Within r2SCAN on HSE06 geometries, Al at the Si position adjacent to a C-on-Si antisite (Al_Si–C_Si) in β-silicon carbide (3C polytype, charge 0, spin 1/2, about Cs symmetry, nucleus: Si with 4 C at 1.86 to 1.94 Å, 1.94 Å from the atom with the most spin, mean of 2 alike) (remark: the isotropic part lacks core polarization) is found to have an isotropic part of the ²⁹Si hyperfine tensor of 22.1 MHz and an anisotropic ²⁹Si hyperfine constant b (A∥ = a + 2b) of -1.22 MHz.

Within PBEsol on HSE06 geometries, Ga at a substitutional site adjacent to Mn at an interstitial site (Ga_Si–Mn_i) in silicon (charge 0, spin 2, about Cs symmetry, nucleus: Si with 4 Si at 2.33 to 2.42 Å and 1 Mn at 2.49 Å, 2.49 Å from the atom with the most spin, mean of 2 alike) (remark: the isotropic part lacks core polarization) is found to have an isotropic part of the ²⁹Si hyperfine tensor of 5.04 MHz and an anisotropic ²⁹Si hyperfine constant b (A∥ = a + 2b) of 1.20 MHz.

Within r2SCAN on HSE06 geometries, Sc on Si's site in β-Si3N4 (space group P63/m) (charge 0, spin 1/2, about Cs symmetry, nucleus: Si with 4 N at 1.71 to 1.74 Å, 1.74 Å from the atom with the most spin, the lower in isotropic coupling's size of 2 such) (remark: the isotropic part lacks core polarization) is found to have an isotropic part of the ²⁹Si hyperfine tensor of 22.6 MHz and an anisotropic ²⁹Si hyperfine constant b (A∥ = a + 2b) of 0.32 MHz.

Within DD-PBE0 on HSE06 geometries, C at the O position adjacent to K at an interstitial site (C_O–K_i) in low quartz (silica) (charge +1, spin 1, about C1 symmetry, nucleus: Si with 3 O at 1.59 to 1.63 Å and 1 C at 1.82 Å, 1.82 Å from the atom with the most spin) (remark: the isotropic part lacks core polarization) is found to have an isotropic part of the ²⁹Si hyperfine tensor of 34.5 MHz and an anisotropic ²⁹Si hyperfine constant b (A∥ = a + 2b) of 1.71 MHz.